DFT results

formula  space group  functional  remark  strongest Raman line above 50 cm⁻¹ [cm⁻¹]
ScSiTe3  R-3  r2SCAN+rVV10  with a line 80% as strong at 114 cm⁻¹  146